Calculated properties

Compound  Space group  Case  Method  Remark  Result
Ge$_4$SeS$_3$  P$\bar{1}$  P substitutional on Ge ($\mathrm{P_{Ge}}$), ordered alloy, Wyckoff 2i, site coordination 2 S + 1 Se, d$_{avg}$ = 2.47 Å  DD-RSH-CAM  -  shortest P–S bond length, q = +1 2.14 Å; displacement of P from the lattice site in charge state +1 0.35 Å; shortest P–S bond length, q = -1 2.15 Å; displacement of P from the lattice site in charge state -1 0.84 Å
bare Ir(111)  -  surface Ir atom (bonded to 9 Ir, and to Cl and Ti of the adsorbate; 0.1 Å above the adsorbate-free surface's top heavy atom; one of 2 alike) beside the adsorbed product of the step TiCl4 → TiCl3* + Cl*, coverage 0.98 per nm²  r2SCAN+rVV10  the product may have lower forms  min. Ir-Ir bond distance 2.70 Å; largest bonded Ir–Ir distance 2.82 Å; interatomic distance of the Ir-Cl bond (substrate to adsorbate) 2.50 Å; interatomic distance of the Ir-Ti bond (substrate to adsorbate) 2.94 Å
ruthenium substituted for titanium at the coherent interface between C54-phase TiSi$_2$(001) and oxygen-terminated alpha-quartz SiO$_2$(0001)  -  one solute atom in 0.59 nm², cells matched 1:1 at the surfaces, in-plane twist 0.1°, SiO$_2$ strains -2.9% and -3.4%, abc setting ordered shortest to longest  RPBE  not checked against measurements; an idealized interface, with no sites tried inside the SiO2  solute binding energy at the most stable site relative to a substitutional site in bulk TiSi$_2$, negative if bound -0.37 eV
Mo(CH$_2$CHCHCH$_2$)$_3$* → Mo(CH$_2$CHCHCH$_2$)$_2$(CH$_2$CHCCH$_2$)* + H* on Mo(110) already carrying 9.1 × 10¹⁴ CO/cm²  -  lateral cell area: 1.75 nm²  optB88-vdW//rev-vdW-DF2  the same calculation in rev-vdW-DF2 missed its lab check on clean surfaces' barriers; the program warned about an electronic state; includes a transfer of charge that depends on the cell, and is probably overstated  barrier height from the adsorbed reactant to the transition state 1.55 eV